Calculated properties

Within CHGNet 0.3.0 (machine-learned potential), CsK3Cl4 (space group Pm-3m) (+0.8% biaxial strain in the (001) plane) is found to have a lowest optical phonon at the zone centre (negative if imaginary) of 29.79 cm⁻¹.
Within PET-MAD-S 1.6 (machine-learned potential), monoclinic ScYGaN3 (space group C2/c) is found to have a lowest optical phonon at the zone centre (negative if imaginary) of -246.8 cm⁻¹.
A two-dimensional (2D) nanosheet of CdTiCl6 was studied in GGA-PBE, where its lowest optical phonon at the zone centre (negative if imaginary) equals 34.97 cm⁻¹.
hexagonal Na6SbBi (space group P-6m2) (+1% uniaxial strain along [0001]) was studied in PET-MAD-S 1.6 (machine-learned potential), where its lowest optical phonon at the zone centre (negative if imaginary) equals 37.31 cm⁻¹.
cubic PbZr3O4F6 (space group Fm-3m) (at 12 GPa) was studied in PET-OMAD-S (machine-learned potential), where its lowest optical phonon at the zone centre (negative if imaginary) equals 68.80 cm⁻¹.
Within SevenNet-l3i5 (machine-learned potential), AuNi3Ag2Sn2 (space group Pmm2) is found to have a lowest optical phonon at the zone centre (negative if imaginary) of 59.41 cm⁻¹.
hexagonal Ge3C (space group P6_3mc) was studied in PET-OMat-S (machine-learned potential), where its lowest optical phonon at the zone centre (negative if imaginary) equals 55.51 cm⁻¹.
rhombohedral ordered Sc0.5In0.5N (space group R-3m) was studied in SevenNet-0 (machine-learned potential), where its lowest optical phonon at the zone centre (negative if imaginary) equals 138.2 cm⁻¹.
Within PET-OMat-S (machine-learned potential), monoclinic Ta2NbWO8 (space group C2/m) is found to have a lowest optical phonon at the zone centre (negative if imaginary) of -105.1 cm⁻¹.
tetragonal ordered Cd0.8Hg0.2S (space group I-4) was studied in Stillinger-Weber (force field), where its lowest optical phonon at the zone centre (negative if imaginary) equals 100.7 cm⁻¹.
monoclinic ordered InGa0.5Al0.5O3 (space group Cm) was studied in MACE-MPA-0+D3(BJ) (machine-learned potential), where its lowest optical phonon at the zone centre (negative if imaginary) equals 59.58 cm⁻¹.
Within PET-OMAD-S (machine-learned potential), a two-dimensional (2D) nanosheet of zirconium(IV) telluride (ZrTe2) is found to have a lowest optical phonon at the zone centre (negative if imaginary) of 99.26 cm⁻¹.
A sheet of Sc2Sb2SeS3Te2 was studied in PET-OMat-S (machine-learned potential), where its lowest optical phonon at the zone centre (negative if imaginary) equals 48.01 cm⁻¹.
Within GGA-PBEsol, orthorhombic MnCoPdNi (space group Pmmm) is found to have a lowest optical phonon at the zone centre (negative if imaginary) of 156.3 cm⁻¹.
Within GGA-PBE, ZnHgSeTe (space group Pmm2) (+0.5% biaxial strain in the (100) plane) is found to have a lowest optical phonon at the zone centre (negative if imaginary) of 33.72 cm⁻¹.
Within GGA-PBE, Cd4STe3 (space group Pm) is found to have a lowest optical phonon at the zone centre (negative if imaginary) of -38.27 cm⁻¹.
Within GGA-PBEsol, orthorhombic ordered Hf0.5Zr0.5O2 (space group Cmmm) (-0.8% uniaxial strain along [001]) is found to have a lowest optical phonon at the zone centre (negative if imaginary) of 111.2 cm⁻¹, a mean electronic relative permittivity of 4.923 and a long-wavelength refractive index (mean over directions) of 2.219.
Within MACE-MPA-0 (machine-learned potential), tetragonal Hf2ZrCN2 (space group I4mm) is found to have a lowest optical phonon at the zone centre (negative if imaginary) of 114.6 cm⁻¹.
TlGaTe2 (space group I4/mcm) (-3% uniaxial strain along [001]) was studied in GGA-PBEsol, where its lowest optical phonon at the zone centre (negative if imaginary) equals 23.81 cm⁻¹.
trigonal CaMg2Bi2 (space group P-3m1) (-1.5% uniaxial strain along [0001]) was studied in LDA, where its lowest optical phonon at the zone centre (negative if imaginary) equals 62.18 cm⁻¹.
rhombohedral TiCrCN (space group R3m) was studied in GGA-PBEsol (remark: not the ground state), where its lowest optical phonon at the zone centre (negative if imaginary) equals 187.8 cm⁻¹.
Within Stillinger-Weber (force field), rhombohedral ordered CdS0.5Se0.5 (space group R3m) (-3% biaxial strain in the (0001) plane, other dimensions held) is found to have a lowest optical phonon at the zone centre (negative if imaginary) of 86.45 cm⁻¹.
Within LDA, CsCl-type AuZn (-3.6% biaxial strain in the (001) plane) is found to have a lowest optical phonon at the zone centre (negative if imaginary) of 138.5 cm⁻¹.
tetragonal ordered Zr0.5Ti0.5N (space group P4/mmm) (-2.4% biaxial strain in the (001) plane, other dimensions held) was studied in PET-OMAD-S (machine-learned potential), where its lowest optical phonon at the zone centre (negative if imaginary) equals 223.2 cm⁻¹.
monoclinic ordered Sc0.75Al0.25N (space group C2/m) (-2.4% biaxial strain in the (001) plane) was studied in PET-OMat-S (machine-learned potential), where its lowest optical phonon at the zone centre (negative if imaginary) equals 136.4 cm⁻¹.
Within PET-MAD-S 1.6 (machine-learned potential), Pb3STe2 (space group I4/mmm) is found to have a lowest optical phonon at the zone centre (negative if imaginary) of -97.11 cm⁻¹.
tetragonal Mg2PdZn (space group P4/mmm) (+1% uniaxial strain along [001], other dimensions held) was studied in revPBE, where its lowest optical phonon at the zone centre (negative if imaginary) equals 100.8 cm⁻¹.
Within MEAM (force field), TiAl2 (space group Cmmm) is found to have a lowest optical phonon at the zone centre (negative if imaginary) of 180.9 cm⁻¹.
Within PBE+D3(BJ), γ-diindium trisulfide (space group P-3m1) (-2% biaxial strain in the (0001) plane) is found to have a lowest optical phonon at the zone centre (negative if imaginary) of -75.58 cm⁻¹.
Within GFN1-xTB (tight binding), a sheet of MoS2 (+2% uniaxial strain along a shortest lattice vector) is found to have a lowest optical phonon at the zone centre (negative if imaginary) of 235.4 cm⁻¹.
Within r²SCAN, β-PtO2 (space group Pnnm) (-2.4% biaxial strain in the (001) plane) is found to have a lowest optical phonon at the zone centre (negative if imaginary) of 181.8 cm⁻¹.
SnPbO2 (space group P4mm) (-1.5% biaxial strain in the (001) plane) was studied in r2SCAN+rVV10, where its lowest optical phonon at the zone centre (negative if imaginary) equals 103.8 cm⁻¹.